Relaxed structures from a DFT study of Si on Se's site in free-standing monolayer 1T-SnSe2

They can include metastable forms and reference structures, such as a clean host or a free molecule. Learned potentials proposed many of the starting structures, and made any amorphous part.

A slab (Se71SiSn36, charge +1, net moment 1 μB), relaxed in r2SCAN+rVV10:
108
Lattice="22.8928 0 0 -11.4464 19.8258 0 0 0 19" pbc="T T F"
Se 20.537 1.262 7.207
Se 11.428 17.11 7.188
Se 7.485 17.535 7.573
Se 9.485 14.086 7.75
Se 16.947 1.141 7.77
Se 5.653 14.223 7.914
Se 13.442 14.192 7.875
Se 3.681 17.608 7.922
Sn 10.873 19.447 7.893
Se 13.233 1.097 8.044
Se 1.43 1.155 7.97
Se 15.256 4.424 8
Se 19.155 4.428 7.958
Se 7.597 10.925 8.028
Se 11.478 10.933 7.974
Se 11.419 4.394 8.132
Se 9.538 7.663 8.125
Se 13.373 7.678 8.066
Se 17.223 7.686 8.088
Se 3.796 10.972 8.134
Se 15.311 10.985 8.074
Se 1.84 14.296 8.084
Se -0.101 17.633 8.149
Se 0.249 4.495 8.207
Se -1.865 7.724 8.154
Se 5.718 7.661 8.236
Se -3.804 11.035 8.155
Se -0.005 11.005 8.172
Se -1.952 14.342 8.185
Se -5.732 14.389 8.177
Se 9.422 1.102 8.258
Se 7.609 4.387 8.309
Se 1.976 7.684 8.282
Se -3.918 17.699 8.324
Se -7.647 17.951 8.395
Se 5.56 1.123 8.548
Se 3.827 4.366 8.504
Sn 9.446 16.396 9.044
Sn 7.495 19.808 9.069
Sn 13.355 16.371 9.326
Sn -1.774 3.217 9.406
Sn 11.445 13.17 9.436
Sn 5.666 16.491 9.372
Sn 17.207 3.291 9.467
Sn 7.605 13.185 9.486
Sn 3.767 19.813 9.5
Sn 13.389 3.294 9.634
Sn 15.299 6.587 9.633
Sn 9.563 9.912 9.623
Sn 13.38 9.884 9.618
Sn 3.793 13.214 9.624
Sn 1.872 16.512 9.63
Sn 11.429 0 9.731
Sn -3.766 6.555 9.664
Sn 11.487 6.605 9.689
Sn -5.697 9.869 9.694
Sn -1.914 9.912 9.744
Sn 5.742 9.937 9.717
Sn -0.021 13.218 9.729
Sn 15.289 13.162 9.655
Sn 9.595 3.317 9.812
Sn -0.014 6.613 9.782
Sn 7.686 6.651 9.808
Sn 1.903 9.931 9.777
Sn -3.827 13.214 9.757
Sn -1.94 16.52 9.804
Sn 3.879 6.709 9.934
Sn -5.771 16.52 9.864
Sn 7.641 0.022 9.966
Si 0.564 1.538 10.114
Sn 5.837 3.391 10.072
Se 9.805 18.884 10.221
Sn 2.134 3.568 10.311
Sn 3.934 0.093 10.371
Se 19.169 2.01 10.848
Se 11.322 15.55 10.829
Se 7.708 15.514 10.884
Se 5.839 18.718 10.889
Se 15.366 2.156 11.105
Se 9.571 12.211 11.089
Se 13.299 12.152 11.136
Se 3.864 15.453 11.123
Se -1.883 5.308 11.215
Se 17.216 5.408 11.167
Se 13.413 5.489 11.229
Se 11.48 8.837 11.221
Se 15.261 8.783 11.233
Se 5.774 12.206 11.193
Se -7.801 15.415 11.214
Se 1.975 18.716 11.2
Se 11.544 2.198 11.305
Se 9.619 5.547 11.348
Se -3.805 8.741 11.285
Se -0.024 8.815 11.349
Se 7.694 8.907 11.297
Se -5.755 12.095 11.289
Se -1.915 12.114 11.325
Se 1.923 12.162 11.293
Se 0.024 15.422 11.3
Se -9.947 19.576 11.292
Se 3.868 8.938 11.401
Se -3.854 15.389 11.386
Se -1.857 18.715 11.416
Se 7.786 2.227 11.523
Se 5.827 5.667 11.513
Se 1.922 5.744 11.622
Se -5.668 18.634 11.656
Se 4.075 2.377 11.812

A slab (Se71SiSn36, charge +1, net moment 1 μB), relaxed in HSE06:
108
Lattice="22.9362 0 0 -11.4681 19.8634 0 0 0 19" pbc="T T F"
Se 11.327 17.138 7.177
Se 20.541 1.254 7.256
Se 7.467 17.556 7.646
Se 16.973 1.135 7.84
Se 9.485 14.094 7.807
Se 1.39 1.149 7.937
Sn 10.864 19.472 7.905
Se 19.18 4.431 8.005
Se 5.646 14.249 7.98
Se 13.451 14.247 7.981
Se 3.681 17.636 8
Se 13.258 1.1 8.118
Se 15.278 4.429 8.065
Se 13.394 7.699 8.134
Se 17.243 7.708 8.145
Se 7.602 10.942 8.089
Se 11.492 10.959 8.05
Se 15.331 11.012 8.148
Se 11.444 4.402 8.198
Se 0.211 4.512 8.207
Se -1.884 7.749 8.192
Se 9.555 7.684 8.187
Se -0.012 11.029 8.228
Se 3.794 10.993 8.192
Se -3.82 11.059 8.215
Se 1.835 14.325 8.154
Se -5.744 14.414 8.248
Se -0.102 17.666 8.226
Se 9.448 1.104 8.326
Se 1.979 7.707 8.316
Se 5.732 7.683 8.284
Se -1.961 14.373 8.256
Se 7.628 4.399 8.366
Se -3.91 17.73 8.401
Se 3.848 4.391 8.532
Se -7.592 17.99 8.453
Se 5.584 1.146 8.602
Sn 9.464 16.419 9.063
Sn 7.51 19.836 9.117
Sn -1.774 3.225 9.421
Sn 5.667 16.516 9.429
Sn 17.241 3.294 9.511
Sn 7.611 13.208 9.534
Sn 11.456 13.202 9.502
Sn 13.372 16.442 9.457
Sn 3.773 19.848 9.562
Sn 13.416 3.302 9.688
Sn -3.779 6.568 9.693
Sn 11.508 6.622 9.74
Sn 15.325 6.602 9.681
Sn 9.574 9.933 9.674
Sn 13.4 9.911 9.679
Sn 17.221 9.894 9.741
Sn 3.792 13.235 9.674
Sn 15.301 13.201 9.717
Sn 1.869 16.541 9.692
Sn 11.451 0.001 9.791
Sn -0.022 6.618 9.78
Sn 7.699 6.667 9.849
Sn -1.926 9.93 9.781
Sn 1.898 9.946 9.81
Sn 5.748 9.957 9.759
Sn -3.844 13.24 9.81
Sn -0.029 13.241 9.78
Sn 9.616 3.326 9.862
Sn -5.784 16.55 9.918
Sn -1.945 16.552 9.864
Sn 7.66 0.023 10.021
Sn 3.884 6.726 9.956
Si 0.576 1.582 10.074
Sn 5.855 3.402 10.108
Se 9.825 18.916 10.238
Sn 2.175 3.573 10.329
Sn 3.955 0.084 10.388
Se 19.228 2.02 10.864
Se 7.708 15.549 10.905
Se 11.263 15.531 10.887
Se 5.85 18.753 10.931
Se 15.397 2.166 11.145
Se 9.569 12.211 11.128
Se -1.88 5.317 11.216
Se 17.252 5.419 11.192
Se 5.774 12.223 11.228
Se 13.317 12.169 11.189
Se 3.864 15.477 11.166
Se 1.975 18.752 11.248
Se 11.57 2.207 11.344
Se 13.441 5.498 11.265
Se -3.815 8.754 11.307
Se 15.293 8.798 11.269
Se 7.702 8.917 11.328
Se 11.495 8.852 11.26
Se -5.767 12.111 11.324
Se 1.918 12.172 11.324
Se -7.783 15.429 11.285
Se 0.017 15.449 11.345
Se -9.959 19.691 11.296
Se 9.634 5.559 11.381
Se -0.024 8.813 11.355
Se 3.866 8.951 11.42
Se -1.924 12.129 11.358
Se -3.857 15.423 11.427
Se 5.833 5.679 11.53
Se -1.858 18.753 11.461
Se 7.801 2.238 11.556
Se 1.92 5.748 11.619
Se -5.678 18.689 11.698
Se 4.089 2.386 11.823

A slab (Se71SiSn36), relaxed in HSE06:
108
Lattice="22.9362 0 0 -11.4681 19.8634 0 0 0 19" pbc="T T F"
Se 2.155 0.902 7.509
Se 4.154 4.675 7.781
Se 20.625 0.922 7.885
Se 5.804 1.118 8.016
Se -7.61 17.527 8.009
Se 7.761 4.461 8.106
Se -5.708 14.284 8.146
Se 7.551 17.526 8.11
Se -3.821 17.628 8.106
Se 9.56 1.122 8.159
Se 13.307 1.107 8.206
Se 17.043 1.067 8.193
Se 11.481 4.424 8.213
Se 15.246 4.406 8.242
Se 19.004 4.42 8.225
Se 9.602 7.75 8.197
Se 13.425 7.712 8.238
Se 1.922 7.837 8.206
Se 5.769 7.79 8.185
Se -3.789 10.972 8.229
Se 0.004 11.039 8.225
Se 11.5 11.028 8.207
Se 15.327 10.992 8.217
Se 3.847 11.069 8.179
Se 7.68 11.051 8.195
Se -1.919 14.324 8.171
Se 1.889 14.337 8.17
Se 5.713 14.312 8.157
Se 9.575 14.348 8.179
Se 13.377 14.322 8.161
Se 3.758 17.628 8.16
Se -0.032 17.654 8.162
Se 11.441 17.701 8.169
Se -1.77 7.656 8.345
Se 17.274 7.677 8.286
Se 0.139 4.375 8.475
Sn 2.353 3.131 8.644
Sn -7.662 19.794 9.428
Sn 20.578 2.848 9.544
Sn 5.807 3.341 9.543
Sn -0.042 0.105 9.698
Sn 3.85 6.72 9.744
Sn 7.684 6.652 9.729
Sn -7.63 13.227 9.732
Sn -3.824 13.237 9.745
Sn -0.007 13.26 9.749
Sn 3.829 13.262 9.737
Sn 7.664 13.262 9.746
Sn -5.743 16.537 9.662
Sn -1.939 16.549 9.706
Sn 1.875 16.54 9.721
Sn 5.681 16.495 9.718
Sn 9.549 16.568 9.726
Sn 13.372 16.561 9.672
Sn 7.499 19.687 9.656
Sn -3.833 19.857 9.656
Sn -0.048 19.852 9.744
Sn 17.049 3.246 9.814
Sn 9.551 3.318 9.75
Sn 13.316 3.298 9.803
Sn 11.49 6.628 9.786
Sn 15.312 6.604 9.828
Sn -5.701 9.901 9.812
Sn 13.404 9.93 9.784
Sn -1.888 9.958 9.825
Sn 1.978 10.033 9.781
Sn 5.776 9.989 9.77
Sn 9.591 9.95 9.774
Sn 11.483 13.255 9.756
Sn 3.73 19.821 9.755
Sn -3.757 6.56 9.861
Sn 0.191 6.884 9.995
Se 3.518 2.352 10.802
Si -0.322 3.774 10.832
Se -5.793 18.829 11.142
Se 7.548 2.222 11.23
Se 5.754 5.47 11.197
Se -7.634 15.44 11.239
Se -9.375 18.734 11.167
Se 18.864 2.014 11.334
Se 11.386 2.192 11.341
Se 9.552 5.524 11.317
Se 2.053 5.625 11.305
Se 7.674 8.832 11.319
Se 11.49 8.831 11.343
Se 3.895 8.91 11.33
Se -5.712 12.128 11.324
Se 9.578 12.15 11.322
Se 13.401 12.144 11.32
Se -1.923 12.187 11.34
Se 1.937 12.206 11.331
Se 5.757 12.179 11.317
Se 3.788 15.44 11.302
Se 7.639 15.442 11.286
Se -3.855 15.479 11.271
Se -0.033 15.464 11.296
Se 11.482 15.476 11.284
Se 1.841 18.732 11.315
Se 5.642 18.676 11.287
Se 9.403 18.73 11.265
Se -1.965 18.761 11.274
Se 15.164 2.169 11.374
Se 13.371 5.512 11.368
Se 17.206 5.451 11.384
Se -3.765 8.803 11.393
Se 15.315 8.817 11.368
Se -1.707 5.609 11.491
Se 0.071 9.045 11.454

A slab (Se71SiSn36, net moment 2 μB), relaxed in HSE06:
108
Lattice="22.9362 0 0 -11.4681 19.8634 0 0 0 19" pbc="T T F"
Se 20.538 1.254 7.249
Se 11.334 17.127 7.172
Se 7.462 17.553 7.643
Se 16.975 1.142 7.84
Se 9.498 14.087 7.805
Se 1.394 1.137 7.922
Sn 10.859 19.463 7.899
Se 19.178 4.421 7.994
Se 5.636 14.254 7.983
Se 13.439 14.25 7.98
Se 3.682 17.627 8.008
Se 13.249 1.107 8.134
Se 15.272 4.429 8.073
Se 13.403 7.703 8.142
Se 17.228 7.715 8.142
Se 7.611 10.93 8.094
Se 11.489 10.957 8.058
Se 15.33 11.001 8.15
Se 11.449 4.39 8.212
Se 0.212 4.508 8.185
Se -1.879 7.75 8.179
Se 9.549 7.691 8.196
Se -0.01 11.023 8.221
Se 3.791 10.996 8.191
Se -3.823 11.062 8.214
Se 1.846 14.331 8.158
Se -0.104 17.668 8.243
Se 9.462 1.113 8.34
Se 1.974 7.712 8.304
Se 5.752 7.687 8.282
Se -5.736 14.421 8.255
Se -1.973 14.384 8.263
Se 7.63 4.398 8.378
Se -3.909 17.718 8.412
Se 3.854 4.381 8.529
Se -7.592 17.989 8.453
Se 5.57 1.158 8.609
Sn 9.46 16.411 9.062
Sn 7.505 19.832 9.111
Sn -1.773 3.225 9.404
Sn 5.664 16.513 9.433
Sn 17.241 3.293 9.51
Sn 7.61 13.205 9.539
Sn 11.455 13.201 9.505
Sn 13.369 16.445 9.454
Sn 3.771 19.847 9.573
Sn 13.417 3.302 9.704
Sn -3.78 6.569 9.683
Sn 15.324 6.602 9.686
Sn 9.575 9.932 9.684
Sn 13.399 9.911 9.686
Sn 17.219 9.896 9.74
Sn 3.789 13.234 9.678
Sn 15.298 13.204 9.721
Sn 1.867 16.541 9.706
Sn 11.45 0.001 9.811
Sn -0.02 6.614 9.761
Sn 11.508 6.622 9.754
Sn -1.924 9.931 9.773
Sn 1.896 9.946 9.801
Sn 5.748 9.956 9.761
Sn -3.844 13.241 9.815
Sn -0.03 13.242 9.784
Sn 9.618 3.327 9.878
Sn 3.888 6.728 9.949
Sn 7.701 6.668 9.859
Sn -5.787 16.551 9.931
Sn -1.947 16.553 9.879
Sn 7.66 0.024 10.033
Si 0.573 1.589 10.053
Sn 5.857 3.404 10.117
Se 9.816 18.906 10.232
Sn 2.18 3.57 10.324
Sn 3.95 0.083 10.387
Se 19.239 2.019 10.854
Se 11.265 15.529 10.886
Se 7.699 15.556 10.909
Se 5.86 18.746 10.934
Se 9.578 12.205 11.137
Se 15.401 2.175 11.154
Se -1.868 5.308 11.202
Se 17.25 5.415 11.191
Se 5.759 12.218 11.234
Se 13.306 12.168 11.195
Se 3.867 15.474 11.174
Se 13.455 5.491 11.279
Se -3.815 8.763 11.302
Se -0.023 8.808 11.343
Se 15.298 8.798 11.273
Se 7.703 8.916 11.336
Se 11.492 8.868 11.274
Se -5.76 12.105 11.328
Se 1.925 12.161 11.326
Se -7.792 15.444 11.294
Se 1.965 18.747 11.266
Se -9.966 19.698 11.285
Se 11.572 2.21 11.362
Se 9.624 5.556 11.398
Se 3.856 8.958 11.417
Se -1.937 12.121 11.361
Se -3.86 15.421 11.438
Se 0.012 15.457 11.359
Se 5.839 5.673 11.537
Se -1.851 18.745 11.479
Se 7.793 2.252 11.572
Se 1.902 5.745 11.609
Se -5.703 18.681 11.712
Se 4.079 2.389 11.828

A slab (Se71SiSn36, charge -1, net moment 1 μB), relaxed in r2SCAN+rVV10:
108
Lattice="22.8928 0 0 -11.4464 19.8258 0 0 0 19" pbc="T T F"
Se 1.993 1.051 7.878
Se 9.545 1.098 7.949
Se 13.347 1.099 7.946
Se 17.142 1.099 7.948
Se 20.903 1.054 7.878
Se 0 4.501 7.875
Se -1.92 7.736 7.946
Se 1.921 7.735 7.946
Se -3.817 11.024 7.947
Se 0 11.026 7.939
Se 3.817 11.023 7.945
Se -1.908 14.32 7.945
Se 1.907 14.32 7.942
Se 5.718 14.315 7.947
Se -3.808 17.618 7.945
Se -0.001 17.622 7.944
Se 3.807 17.618 7.941
Se 5.752 1.099 7.953
Se 3.809 4.401 7.981
Se 7.625 4.408 7.96
Se 11.445 4.407 7.951
Se 15.266 4.409 7.958
Se 19.083 4.403 7.978
Se 5.723 7.705 7.958
Se 9.537 7.71 7.955
Se 13.356 7.71 7.955
Se 17.169 7.706 7.958
Se 7.632 11.015 7.952
Se 11.447 11.018 7.958
Se 15.261 11.016 7.955
Se -5.718 14.315 7.952
Se 9.544 14.323 7.964
Se 13.35 14.323 7.966
Se -7.615 17.599 7.956
Se 7.617 17.6 7.951
Se 11.447 17.63 7.986
Sn 3.804 0.007 9.519
Sn 7.631 -0.002 9.527
Sn 11.447 0 9.522
Sn 15.262 -0.001 9.522
Sn 19.09 0.008 9.515
Sn 1.918 3.31 9.501
Sn 9.54 3.299 9.527
Sn 13.352 3.3 9.525
Sn 17.163 3.287 9.549
Sn 20.974 3.312 9.499
Sn -3.803 6.624 9.548
Sn 0 6.595 9.511
Sn 3.802 6.623 9.549
Sn 7.625 6.606 9.536
Sn 11.446 6.609 9.529
Sn 15.268 6.606 9.535
Sn -5.72 9.918 9.527
Sn -1.906 9.914 9.521
Sn 1.905 9.914 9.52
Sn 5.719 9.917 9.526
Sn 9.539 9.913 9.531
Sn 13.354 9.913 9.532
Sn -7.626 13.219 9.533
Sn -3.815 13.218 9.524
Sn 0 13.217 9.515
Sn 3.815 13.218 9.52
Sn 7.625 13.219 9.529
Sn 11.446 13.224 9.542
Sn -5.721 16.523 9.53
Sn -1.909 16.522 9.519
Sn 1.909 16.522 9.516
Sn 5.722 16.524 9.524
Sn 11.447 19.814 9.503
Sn 5.729 3.286 9.553
Sn -9.52 16.526 9.559
Sn 9.52 16.526 9.556
Si -0.001 2.205 10.889
Se 3.887 2.175 11.122
Se 7.664 2.209 11.112
Se 11.447 2.202 11.102
Se 15.229 2.208 11.108
Se 19.005 2.176 11.118
Se 5.727 5.511 11.112
Se 9.544 5.509 11.103
Se 13.349 5.508 11.102
Se 17.165 5.51 11.11
Se -1.919 5.585 11.117
Se 1.918 5.585 11.118
Se -3.835 8.837 11.108
Se 0 8.823 11.087
Se 3.835 8.838 11.107
Se 7.633 8.816 11.103
Se 11.446 8.811 11.106
Se 15.259 8.815 11.104
Se -5.721 12.116 11.106
Se -1.907 12.121 11.096
Se 1.908 12.122 11.094
Se 5.721 12.116 11.102
Se 9.535 12.11 11.106
Se 13.356 12.11 11.108
Se -7.618 15.39 11.117
Se -3.809 15.416 11.1
Se 0.001 15.42 11.093
Se 3.81 15.417 11.096
Se 7.617 15.39 11.112
Se 11.445 15.415 11.118
Se -9.478 18.678 11.125
Se -5.712 18.72 11.095
Se -1.901 18.722 11.099
Se 1.903 18.722 11.096
Se 5.713 18.72 11.09
Se 9.477 18.678 11.122

A slab (Se71SiSn36, charge -1, net moment 1 μB), relaxed in r2SCAN+rVV10:
108
Lattice="22.8928 0 0 -11.4464 19.8258 0 0 0 19" pbc="T T F"
Se 2.025 0.534 7.436
Se 21.151 1.169 7.798
Se 3.766 4.448 7.812
Se -0.105 4.847 7.752
Se 5.749 1.049 7.885
Se 7.593 4.402 7.938
Se 9.552 1.093 7.983
Se 13.403 1.115 8.041
Se 11.45 4.414 8.024
Se 5.687 7.744 7.986
Se 9.527 7.717 8.04
Se 1.884 7.856 8.011
Se -3.807 17.583 8.041
Se 17.244 1.142 8.085
Se 15.293 4.423 8.087
Se 13.34 7.712 8.092
Se 17.157 7.737 8.119
Se -2.022 7.888 8.067
Se 7.626 11.03 8.103
Se 11.429 10.998 8.136
Se 15.253 11.011 8.133
Se -3.851 11.076 8.121
Se -0.022 11.099 8.092
Se 3.825 11.086 8.079
Se -5.733 14.297 8.138
Se -1.903 14.342 8.106
Se 1.924 14.359 8.095
Se 5.778 14.376 8.146
Se -7.643 17.434 8.118
Se 0.024 17.627 8.055
Se 3.877 17.654 8.093
Se 19.145 4.459 8.179
Se 9.546 14.301 8.207
Se 13.346 14.266 8.191
Se 7.756 17.634 8.221
Se 11.458 17.592 8.422
Si 0.349 1.412 8.661
Sn 1.725 3.569 9.218
Sn 5.634 3.271 9.437
Sn -7.622 19.781 9.424
Sn 3.756 6.643 9.505
Sn -3.81 19.822 9.538
Sn 11.466 0.021 9.604
Sn 15.305 0.041 9.642
Sn 9.5 3.299 9.55
Sn 13.355 3.316 9.619
Sn 7.579 6.584 9.553
Sn 11.418 6.594 9.625
Sn -0.09 6.763 9.55
Sn 5.694 9.91 9.639
Sn 1.903 9.988 9.642
Sn -1.889 16.549 9.644
Sn 19.142 0.085 9.713
Sn 17.212 3.344 9.691
Sn 15.253 6.611 9.687
Sn -3.835 6.68 9.711
Sn -5.733 9.929 9.707
Sn 9.512 9.877 9.672
Sn 13.338 9.882 9.705
Sn -1.939 9.996 9.693
Sn -3.816 13.24 9.712
Sn 7.617 13.185 9.732
Sn 15.283 13.166 9.737
Sn 0.01 13.268 9.676
Sn 3.829 13.266 9.685
Sn -5.69 16.499 9.695
Sn 1.936 16.565 9.658
Sn 5.752 16.57 9.722
Sn -1.803 3.477 9.775
Sn 11.441 13.151 9.782
Sn 13.413 16.366 9.833
Sn 9.531 16.41 9.869
Sn 11.535 19.377 10.364
Se 3.596 2.173 10.857
Se 1.812 5.449 11.048
Se 7.53 2.218 11.075
Se 5.605 5.446 11.056
Se 9.474 5.479 11.149
Se -5.727 18.793 11.131
Se 11.406 2.224 11.165
Se 15.253 2.234 11.214
Se 13.303 5.496 11.219
Se 3.786 8.765 11.185
Se 7.581 8.755 11.196
Se 11.401 8.76 11.246
Se 0.021 8.883 11.217
Se 0.014 15.472 11.24
Se -1.919 18.77 11.173
Se 1.937 18.776 11.211
Se 19.046 2.216 11.307
Se 17.16 5.535 11.281
Se -1.904 5.783 11.3
Se 15.243 8.806 11.279
Se -3.854 8.874 11.287
Se 9.495 12.043 11.308
Se -5.719 12.111 11.31
Se 5.703 12.09 11.27
Se 13.369 12.059 11.32
Se -1.885 12.175 11.283
Se 1.916 12.162 11.251
Se -7.568 15.328 11.347
Se -3.778 15.465 11.272
Se 3.831 15.47 11.269
Se 5.761 18.781 11.255
Se 11.473 15.33 11.429
Se 7.593 15.367 11.362
Se -9.219 18.569 11.458
Se 9.414 18.675 11.564

A slab (Se71SiSn36, charge -1, net moment 1 μB), relaxed in HSE06:
108
Lattice="22.9362 0 0 -11.4681 19.8634 0 0 0 19" pbc="T T F"
Se 1.999 1.053 7.889
Se 9.562 1.103 7.937
Se 13.376 1.103 7.939
Se 20.936 1.054 7.893
Se -0.002 4.516 7.893
Se -3.825 11.039 7.943
Se 0 11.041 7.933
Se 3.825 11.04 7.945
Se -5.732 14.34 7.942
Se -1.912 14.344 7.924
Se 1.914 14.344 7.926
Se 5.732 14.341 7.946
Se -3.818 17.652 7.928
Se 0.001 17.657 7.922
Se 3.819 17.652 7.933
Se 5.761 1.105 7.954
Se 17.176 1.105 7.958
Se 3.813 4.41 7.998
Se 7.635 4.416 7.966
Se 11.468 4.417 7.95
Se 15.301 4.416 7.968
Se 19.122 4.41 8
Se -1.925 7.747 7.959
Se 1.925 7.748 7.959
Se 5.729 7.717 7.97
Se 9.553 7.724 7.96
Se 13.383 7.724 7.96
Se 17.207 7.717 7.97
Se 7.646 11.036 7.957
Se 11.468 11.04 7.964
Se 15.29 11.035 7.955
Se 9.562 14.353 7.974
Se 13.373 14.353 7.973
Se -7.634 17.632 7.958
Se 7.633 17.632 7.962
Se 11.467 17.665 8.001
Sn 3.811 0.007 9.511
Sn 11.468 0 9.491
Sn 19.126 0.007 9.515
Sn 1.925 3.319 9.501
Sn 9.559 3.305 9.51
Sn 13.377 3.305 9.511
Sn 21.01 3.32 9.506
Sn 0 6.608 9.515
Sn 7.639 6.618 9.53
Sn 11.468 6.622 9.517
Sn 15.297 6.618 9.53
Sn -5.73 9.937 9.516
Sn -1.909 9.934 9.507
Sn 1.909 9.934 9.508
Sn 5.73 9.937 9.517
Sn 9.557 9.932 9.521
Sn 13.379 9.932 9.52
Sn -7.639 13.243 9.517
Sn -3.822 13.242 9.495
Sn 0 13.242 9.483
Sn 3.822 13.242 9.499
Sn 7.639 13.243 9.52
Sn 11.468 13.249 9.535
Sn -5.731 16.554 9.504
Sn -1.912 16.553 9.479
Sn 1.912 16.553 9.482
Sn 5.731 16.554 9.51
Sn 11.469 19.847 9.5
Sn -3.822 19.861 9.501
Sn 3.823 19.861 9.505
Sn 5.742 3.29 9.551
Sn 17.194 3.29 9.553
Sn -3.809 6.639 9.554
Sn 3.808 6.639 9.554
Sn -9.534 16.556 9.556
Sn 9.535 16.557 9.558
Si 0.001 2.205 10.872
Se -0.001 15.45 11.042
Se 3.903 2.175 11.107
Se 7.686 2.205 11.082
Se 11.468 2.202 11.066
Se 15.25 2.206 11.085
Se 19.033 2.177 11.11
Se 5.742 5.521 11.095
Se 9.564 5.516 11.076
Se 13.372 5.517 11.077
Se 17.194 5.522 11.096
Se -1.924 5.602 11.111
Se 1.924 5.601 11.11
Se -0.001 8.848 11.065
Se 7.648 8.833 11.081
Se 11.468 8.827 11.08
Se 15.288 8.834 11.08
Se -3.841 8.864 11.088
Se 3.84 8.863 11.089
Se -5.728 12.141 11.072
Se 5.728 12.141 11.075
Se 9.553 12.132 11.084
Se 13.384 12.132 11.082
Se -1.909 12.15 11.056
Se 1.908 12.15 11.057
Se -7.623 15.416 11.088
Se -3.811 15.446 11.053
Se 3.811 15.446 11.058
Se 7.624 15.416 11.092
Se 11.469 15.441 11.1
Se -9.49 18.709 11.109
Se 9.491 18.709 11.111
Se -5.716 18.75 11.06
Se -1.903 18.753 11.051
Se 1.902 18.753 11.053
Se 5.717 18.751 11.065

A slab (Se71SiSn36, charge -2), relaxed in r2SCAN+rVV10:
108
Lattice="22.8928 0 0 -11.4464 19.8258 0 0 0 19" pbc="T T F"
Se 2.02 1.035 7.833
Se 20.873 1.035 7.832
Se 0 4.536 7.828
Se 5.751 1.102 7.98
Se 9.544 1.101 7.971
Se 13.349 1.101 7.971
Se 17.142 1.102 7.979
Se 7.607 4.405 8.004
Se 11.447 4.405 7.985
Se 15.286 4.405 8.003
Se 19.124 4.378 8.049
Se -1.922 7.734 7.976
Se 1.924 7.734 7.977
Se 5.711 7.691 8.005
Se 9.531 7.707 7.992
Se 13.362 7.707 7.992
Se 17.182 7.691 8.003
Se -3.818 11.02 7.97
Se 0.001 11.025 7.953
Se 3.819 11.021 7.972
Se 7.63 11.017 7.99
Se 11.446 11.026 7.996
Se 15.262 11.017 7.988
Se -5.721 14.315 7.974
Se -1.909 14.319 7.953
Se 1.91 14.319 7.954
Se 5.722 14.315 7.976
Se 9.55 14.341 8.012
Se 13.342 14.341 8.011
Se -7.619 17.598 7.983
Se -3.808 17.619 7.957
Se 0 17.625 7.954
Se 3.809 17.618 7.957
Se 7.619 17.597 7.983
Se 3.769 4.379 8.051
Se 11.446 17.677 8.058
Sn 3.783 0.02 9.539
Sn 7.62 0 9.548
Sn 11.447 0.003 9.538
Sn 15.273 0 9.548
Sn 19.11 0.02 9.539
Sn 0 0.116 9.511
Sn -1.807 3.247 9.506
Sn 1.808 3.247 9.506
Sn 0 6.571 9.534
Sn -1.902 9.904 9.544
Sn 1.903 9.904 9.545
Sn -3.817 13.217 9.538
Sn 0 13.212 9.522
Sn 3.817 13.217 9.541
Sn -5.729 16.531 9.55
Sn -1.912 16.524 9.523
Sn 1.912 16.525 9.524
Sn 5.692 3.276 9.605
Sn 9.531 3.299 9.556
Sn 13.363 3.298 9.556
Sn 17.202 3.276 9.604
Sn -3.774 6.596 9.601
Sn 3.775 6.596 9.605
Sn 7.612 6.598 9.576
Sn 11.447 6.608 9.559
Sn 15.281 6.598 9.575
Sn -5.714 9.909 9.556
Sn 5.714 9.91 9.56
Sn 9.538 9.914 9.562
Sn 13.355 9.914 9.561
Sn -7.63 13.228 9.562
Sn 7.63 13.228 9.564
Sn 11.446 13.24 9.584
Sn 5.729 16.531 9.551
Sn -9.529 16.564 9.611
Sn 9.529 16.564 9.612
Se 7.663 2.209 11.14
Se 11.447 2.2 11.124
Se 15.23 2.209 11.14
Se 9.547 5.509 11.134
Se 13.347 5.508 11.134
Se -3.835 8.836 11.137
Se 0 8.826 11.106
Se 3.835 8.836 11.14
Se 7.636 8.817 11.137
Se 11.447 8.811 11.136
Se 15.258 8.817 11.135
Se -5.718 12.117 11.126
Se -1.907 12.126 11.107
Se 1.907 12.125 11.108
Se 5.719 12.117 11.129
Se 9.536 12.108 11.141
Se 13.358 12.108 11.14
Se -7.618 15.391 11.145
Se -3.806 15.415 11.109
Se 0 15.42 11.095
Se 3.806 15.416 11.111
Se 7.619 15.391 11.147
Se -5.71 18.718 11.111
Se -1.899 18.72 11.109
Se 1.898 18.72 11.109
Se 5.71 18.719 11.111
Se 3.883 2.147 11.168
Se 19.01 2.147 11.166
Si 0 2.205 11.169
Se 5.724 5.508 11.16
Se 17.17 5.508 11.159
Se -1.892 5.595 11.164
Se 1.891 5.596 11.166
Se 11.447 15.42 11.167
Se -9.455 18.696 11.172
Se 9.454 18.697 11.172
